Calculated properties

1. FeAs in Fm-3m: PBEsol (remark: not the ground state) crystal density 7.483 g/cm³, average nearest-neighbour interatomic distance 2.439 Å, unit-cell parameter a 4.878 Å, smallest separation between any iron atom and another atom 2.439 Å; vs measured: FeAs (orthorhombic, Pnma): density 7.85 g/cm³